{"compound": "silicon carbodiimide nitride", "space_group": "Aea2", "system": "Ti interstitial defect (Ti_i)", "method": "r2SCAN with HSE06 band edges", "remark": "a lower state may be missing; a charge may not be stable; the carriers may be the host's own", "q_min (lowest stable charge state) [e]": -3}
{"compound": "amorphous HfO2 sandwiched between two Pt(111) electrodes", "system": "Pt atom (bonded to 1 O at 2.02 Å and 9 Pt at 2.62 to 3.04 Å; bonded to the added O; 2.3 Å into the electrode from the electrode's outer plane) at interstitial O (2.9 Å into the electrode from the electrode's outer plane) in a stack", "method": "PBEsol ΔSCF on r2SCAN geometries", "remark": "atoms' shifts narrowly missed their lab check; one small model of the interface; the stack has a lower, rebuilt form; includes a wider rearrangement of the stack", "Pt 4f XPS chemical shift from the mean line of the electrode interior in the defect-free stack [eV]": 0.41, "platinum 4f chemical shift excluding final-state screening, referred to the average photoemission line inside the electrode when the defect is not present [eV]": 0.25, "ΔEB(Pt 4f), final-state component, with zero at the mean line inside the electrode of the defect-free stack [eV]": 0.16}
{"compound": "4H-carborundum", "system": "C-site N adjacent to C-site Cl (N_C–Cl_C), 4H polytype, charge +1, spin 1/2, on the hexagonal site of C and the hexagonal site of C, about C1 symmetry, nucleus: N with 3 Si at 1.75 to 1.78 Å, part of the defect, 5.06 Å from the atom with the most spin", "method": "r2SCAN on HSE06 geometries", "¹⁴N quadrupole coupling constant e²qQ/h [MHz]": -2.07, "atomic spin population (Voronoi partitioning) [electrons]": 0.002}
{"compound": "Si-O bond-breaking step in wet etching of SiO2 (modeled by the Si(OSiH3)2(OH)-OH cluster) by liquid water", "system": "associative pathway in pure water, 3 extra explicit H2O", "method": "PBE0-D3(BJ)/SMD//B3LYP-D4", "remark": "this method missed its lab check; in ωB97M-V/SMD it lies below a neighboring minimum, so is no barrier from that side", "Gibbs free energy of TS2 (2 H transfers) relative to the separated reactants at 25 °C [kJ mol⁻¹]": 80.7, "free energy of the third activated complex (H transfer) relative to the sum of the individual reactant free energies at 25 °C [kJ mol⁻¹]": 74.4, "ΔG_TS4 relative to the sum of the isolated reactants (Si-O scission, T = 25 °C) [kJ mol⁻¹]": 54.0}
{"compound": "otherwise H-passivated Si(001)-2×1 surface with rebonded SB steps", "system": "reaction SiCl3* + H* → SiCl2* + HCl(g) (elimination from an adsorbed fragment; the group's Cl leaves with the other site's H, and its Si atom bonds to that site) at two neighbouring rebonded atoms at a step's foot (Si-SiCl3 and Si-H), 4.73 nm² slab cell", "method": "ωB97M-V//r2SCAN+rVV10", "remark": "not checked against measurements", "reaction energy ΔEr to the isolated products [eV]": 2.23}
{"compound": "hydroxylated wurtzite ZnO(0001), with 5.6 bridging OH per nm²", "system": "surface Zn atom (bonded to 3 O, and to S of the adsorbate; 1.4 Å below the adsorbate-free surface's top heavy atom) beside intact adsorbed H2S, coverage 0.92 per nm²", "method": "r2SCAN ΔSCF on r2SCAN+rVV10 geometries", "remark": "its lab check passed, but had no case like this; the slab has an unscreened polarization field; at best metastable, as a reacted form is lower; a bond of the surface opens", "final-state term of ΔEB(Zn 2p3/2) relative to the substrate peak [eV]": -0.07}
{"compound": "the aqueous cleavage of the Si-O bond of SiF3-OSiF3 (a cluster model of SiO2) by HF2⁻", "system": "3 further explicit waters, etchant at 1 mol/L, associative path", "method": "LC-ωPBE-D3(BJ)/SMD//B3LYP-D4", "remark": "this method missed its lab check", "relative Gibbs energy of intermediate 1 (adduct, 25 °C, separated reactants = 0) [kJ mol⁻¹]": -30.2, "relative Gibbs energy of TS2 (Si-F formation and H transfer, 25 °C, separated reactants = 0) [kJ mol⁻¹]": -22.4, "Gibbs free energy change from the separated reactants to the second intermediate, an adduct, at 25 °C [kJ mol⁻¹]": -54.8, "relative Gibbs energy of TS3 (Si-O scission and H transfer, 25 °C, separated reactants = 0) [kJ mol⁻¹]": -36.5, "ΔGPC relative to isolated reactants (T = 25 °C) [kJ mol⁻¹]": -60.5}
{"compound": "amorphous La2Hf2O7", "system": "reaction Hf-O + H2 → Hf-H + H-O of one molecule with one Hf-O bond, at one 2.15 Å bond picked for a low transition state and for a low product, with the attacked Hf bonded to 6 O, and the leaving O to 2 Hf and 2 La at angles of 90°, 123° and 126° to the bond", "method": "r2SCAN+rVV10", "remark": "not checked against measurements; a learned potential made the glass; other bonds change too; the search is unsure in glasses with a metal; the energy may include a settling of the glass", "energy of the pre-reaction complex relative to the gas-phase molecule and the bare glass [eV]": 0.41}
{"compound": "AlN(10-10) surface with every topmost Al capped by one NH2 and every topmost N by one H", "system": "F atom (in F5W; bonded to W; accepting an H bond from N) of reacted WF6 (split into F5H2NW (with NH2 from the slab, on N) and F (on Al)), adsorbed at a surface density of 1.08 × 10¹⁴ per cm²", "method": "HSE06 ΔSCF on r2SCAN+rVV10 geometries", "remark": "its lab check passed, but had no case like this; other products may be lower", "BE(F 1s) relative to E_vac of the surface prior to adsorption (single-line experimental calibration) [eV]": 689.72}
{"compound": "wurtzite gallium(III) nitride", "system": "Be interstitial defect adjacent to Ga-site B (Be_i–B_Ga), global-minimum configuration found for each charge state", "method": "DD-r2SCAN", "remark": "not checked against measurements", "lowest principal elastic dipole moment at charge 0 (positive sign: defect expands the lattice) [eV]": -6.1, "intermediate eigenvalue of the elastic dipole tensor in charge state 0 (positive for lattice expansion) [eV]": -6.0, "maximum eigenvalue of the elastic dipole tensor Pij for q = 0 (positive = expansive) [eV]": 25.8}
{"compound": "tantalum monocarbide", "space_group": "Fm-3m", "system": "free-standing (100) nanofilm (thickness 1.12 nm), 5 atomic layers thick, [011] transport direction, T = 300 K", "method": "RPBE on rescaled r2SCAN geometries", "remark": "not checked against measurements", "ballistic conductance per unit width for a Fermi level shift of -0.2 eV [G₀/nm]": 14.2, "ballistic conductance per unit width for a Fermi level shift of -0.1 eV [G₀/nm]": 14.5, "ballistic conductance per unit width for a Fermi level shift of +0.1 eV [G₀/nm]": 15.0, "ballistic conductance per unit width for a Fermi level shift of +0.2 eV [G₀/nm]": 15.2}
{"compound": "hydroxylated α-cristobalite SiO2(101) (single silanols, 4.9 OH/nm²)", "system": "band of the torsion of OH bonded to Si (one mode per cell) at the reacting site after the step O-Ru(C5H5)* + H2O → O-Ru(OH)* + CpH (earlier: RuCp2 binds at O-H and loses Cp as CpH), lateral cell size 1.6 nm²", "method": "DFT (PBEsol)", "remark": "such values missed their lab check in r2SCAN+rVV10; the product may have lower forms", "harm. freq. [cm-1]": 811}
{"compound": "clean RuAl(110) surface", "system": "C atom (bonded to 3 H and Si; one of 3 alike) of intact adsorbed SiMe3(NMe2), adsorbed at a surface density of 1.00 × 10¹⁴ per cm²", "method": "r2SCAN ΔSCF on r2SCAN+rVV10 geometries", "remark": "not checked against measurements; the hole is probably overscreened in this small cell; a charge-transfer final state, so the main line may lie higher", "core-level C 1s binding-energy shift (relative to C bonded to 3 H and Si in gaseous SiMe3(NMe2), after adding the adsorbate-free surface's work function) [eV]": 0.24}
{"compound": "decomposition CH3OH* → CH3* + OH* at 1.7 (Cp) nm⁻² precoverage on Rh(211)", "system": "simulation cell of 1.78 nm² in the surface plane", "method": "optB88-vdW//rev-vdW-DF2", "remark": "the same calculation in rev-vdW-DF2 missed its lab check on clean surfaces' barriers; the layer rearranges into a higher form than its reference, and a lower one may exist; the search may have missed a lower arrangement of the layer; the clean surface's cell may differ in width", "coverage-induced shift of the transition-state energy from its clean-surface value, both relative to the gas phase [eV]": 0.41}
{"compound": "H-containing amorphous SiOCN (11 at.% H, simulated as Si40O40N18C10H14)", "system": "reaction Si-C + H2S → Si-SH + H-C of one molecule with one Si-C bond, at a single typical bond 1.86 Å long, where the attacked Si has 2 Si–O, 1 Si–N and 1 Si–C bonds and the leaving C has 2 C–H and 2 C–Si bonds, the reacting one at 109°, 110° and 112° to the others", "method": "rev-vdW-DF2 on r2SCAN+rVV10 geometries", "remark": "the same calculation in r2SCAN+rVV10 missed its lab check on reaction energies; the glass is a bond-switching model", "ΔrE relative to the infinitely separated molecule and glass, negative if exoergic [eV]": 0.14}
{"compound": "TiB2", "space_group": "P6/mmm", "system": "interstitial N, another low site, N next to 2 B and 3 Ti, 1.61 Å from the nearest ideal B site", "method": "r2SCAN meta-GGA", "nearest N–B separation [Å]": 1.54, "nearest N–Ti separation [Å]": 1.92}
{"compound": "amorphous In-Ga-O with In:Ga = 1:1", "system": "O atom (neighbours In at 2.07 Å (which has 6 O), In at 2.16 Å (6 O), In at 2.19 Å (5 O), In at 2.21 Å (5 O)), quenched sample no. 7, free of defects, convolved with a 1 eV broadening function, energies calibrated on the observed peak of ZnO", "method": "r2SCAN with half a core hole", "remark": "such values missed their lab check; a learned potential made the glass", "O K-edge absorption onset at a cross section of 0.25 Mb [eV]": 531.85, "normalized first moment of the O K-edge XAS spectrum over 528–548 eV [eV]": 538.41, "O K-edge XAS peak position (1st of 2 peaks) [eV]": 533.9, "absorption peak position E_peak at the O K edge (peak 2 of 2) [eV]": 539.8}
{"compound": "N on O's site near the interface of amorphous Al2O3 on β-Ga2O3(-201)", "system": "5.9 Å on the β-Ga2O3 side of interface 1", "method": "HISS", "remark": "one site in one model; the same calculation in HSE06 missed its lab check", "defect transition energy (+1/0) measured upward from the top of the β-Ga2O3 valence band [eV]": 1.72, "defect transition energy (0/-1) measured upward from the top of the β-Ga2O3 valence band [eV]": 2.38}
{"compound": "gaseous Rh(acac)(C2H4)2", "system": "name: (acetylacetonato)bis(ethylene)rhodium", "method": "G0W0@ωB97X-D3(BJ)//ωB97X-D3(BJ)", "remark": "not checked against measurements", "binding energy of occupied level 25, counted from the highest, with levels of like energy grouped [eV]": 19.0, "binding energy of occupied level 26, counted from the highest, with levels of like energy grouped [eV]": 19.2, "binding energy of occupied level 27, counted from the highest, with levels of like energy grouped [eV]": 19.4, "binding energy of occupied level 28, counted from the highest, with levels of like energy grouped [eV]": 22.5, "binding energy of occupied level 29, counted from the highest, with levels of like energy grouped [eV]": 23.9, "binding energy of occupied level 30, counted from the highest, with levels of like energy grouped [eV]": 24.5}
{"compound": "clean Ru(0001)", "system": "O atom (bonded to C and Ru, and to Ru of the surface; O-C 1.29 Å, O-Ru 2.12 Å, O-surface Ru 2.30 Å; one of 2 alike) of intact adsorbed Ru(acac)3, adsorbed at a surface density of 0.63 × 10¹⁴ per cm²", "method": "RPBE ΔSCF on r2SCAN+rVV10 geometries", "remark": "not checked against measurements; partly dissociated, with a bond stretched by over 18%", "EB(O 1s) + Φ(adsorbate-free surface) − EB(O 1s of O bonded to 2 H in gas-phase H2O) [eV]": -3.13}
{"compound": "extra In atom at an interstitial site near the amorphous Al2O3/amorphous InGaZn4O7 interface", "system": "1.6 Å from interface 2 on the a-InGaZn4O7 side, q = +3: 5 O neighbours, q = +1: 4 O + 1 Zn neighbours", "method": "HSE06 hybrid DFT", "remark": "one site in one model; a metastable level; the glass itself may hold the carrier; includes a wider rearrangement of the stack; the defect moves or rebonds away from this site; not converged with the cell's size; this method missed its lab check", "defect level (+2/+1) above EV of a-InGaZn4O7 [eV]": 2.22, "(+2/+1) charge transition level below the CBM of amorphous InGaZn4O7 [eV]": 0.25, "defect level (+2/+1) above EV of a-Al2O3 [eV]": 2.37, "(+2/+1) charge transition level below the CBM of amorphous Al2O3 [eV]": 3.07}
{"compound": "h-boron nitride", "system": "B-site Mg adjacent to a B antisite on the N site (Mg_B–B_N), in the 0 charge state with spin 1/2, roughly C1 point symmetry, at the measured lattice", "method": "DD-PBE0 on HSE06 geometries", "spin population summed over all B atoms [electrons]": 0.71, "spin population summed over all Mg atoms [electrons]": 0.07, "spin population summed over all N atoms [electrons]": 0.21}
{"compound": "bixbyite yttrium(III) oxide", "system": "Y-site Bi (Bi_Y), q = -2, 6-fold coordinated Y site, host Y–O bond lengths 2.25–2.33 Å", "method": "r2SCAN meta-GGA", "remark": "such values missed their lab check, which had only other elements", "initial-state ΔBE(Y 3d) vs. defect-free crystal (single atom at r = 4.1 Å from defect center) [eV]": -0.59, "initial-state ΔBE(Y 3d) vs. defect-free crystal (single atom at r = 4.6 Å from defect center) [eV]": -0.62}
{"compound": "amorphous In-Zn oxide (In:Zn = 5:1)", "system": "O atom (bonded to 3 In; to 4 In without the defect; 2.94 Å from the defect) at an O vacancy with one H 3.4 Å away (charge -1; as H on metal; the missing O was bonded to 3 In and 1 Zn; the metals nearest to the vacant site are In at 1.7 Å, In at 2.0 Å, In at 2.4 Å, In at 2.5 Å and Zn at 3.7 Å)", "method": "r2SCAN meta-GGA", "remark": "such values missed their lab check; a learned potential made the glass; the structure isn't a minimum in HSE06; it may ionize in a larger cell; metals trap two of the electrons, and in HSE06 such forms are almost never as stable as charge +1", "¹⁷O C_Q [MHz]": 3.88, "EFG asymmetry parameter η": 0.26}